According to HSE06+D3(BJ), Bi3 Sb1 Se2 Te4 in No. 6 has a hole effective mass m<sub>h</sub>* harmonically averaged over directions of 0.072 m0 and a mixing enthalpy with respect to R-3m Sb<sub>2</sub>SeTe<sub>2</sub> and R-3m Bi<sub>2</sub>SeTe<sub>2</sub> of 1.563 meV atom⁻¹.